Q: What does HSE06 give for RuNi₂Al₃ [P3̄m1] (+1.5% biaxial strain in the (11-20) plane)?
A: The computed band gap is 0.00 eV.

Task: estimate the HSEsol result for antimony(III) fluoride [Ama2].
Answer: strong-absorption edge at α = 10 × 10⁴ cm⁻¹ 5.941 eV and k (589 nm) 0.000